Computed values

* zinc blende AlAs (space group No. 216), interstitial Si: r²SCAN shortest Si–Al separation, defect charge +2 2.60 Å, shortest Si–Al separation, defect charge +1 2.49 Å, shortest Si–Al separation, defect charge 0 2.30 Å, shortest Si–Al separation, defect charge -1 2.29 Å